CeCu6Si2 (P4/mmm) by r2SCAN → magnetic moment 0.0 Bohr magnetons per atom